DFT results

[HSE] Pd2Sn4Sb [R-3m, no. 166] (remark: doubtful: it includes the strain energy of another functional's geometry): energy of formation = -0.31 eV/atom
[r²SCAN] ZnTaVO6 [Cm]: energy of formation = -2.54 eV/atom
[GGA-PBEsol] MgLaSi2 [I41/amd, no. 141]: energy of formation = -0.62 eV/atom
[HSE] CdHg5Te6 [P31m, no. 157]: energy of formation = -0.32 eV/atom
[PET-OMAD-S (machine-learned potential)] YScTa2Ir4P4 [Pm, no. 6]: energy of formation = -0.72 eV/atom
[r²SCAN] ReWCr10 [P-1] (remark: doubtful: the reference from which the result counts may be unsound): energy of formation = 0.24 eV/atom
[PET-OMat-S (machine-learned potential)] Al7InP8 [P-3m1]: energy of formation = -0.28 eV/atom
[PET-OMAD-S (machine-learned potential)] Ta2Nb3V2N7 [P3m1, no. 156]: energy of formation = -1.33 eV/atom
[WC] Sc3PdNi2 [P4/mmm, no. 123] (remark: doubtful: it includes the strain energy of another functional's geometry): energy of formation = -0.64 eV/atom
[MACE-MPA-0 (machine-learned potential)] Mn3V3Si2 [Pn-3m]: energy of formation = -0.30 eV/atom
[r²SCAN-L] Cs4Ca4AsPSb2 [I4mm, no. 107]: energy of formation = -0.97 eV/atom
[HSE] SnGeSeTe [R3m, no. 160] (remark: doubtful: it includes the strain energy of another functional's geometry): energy of formation = -0.20 eV/atom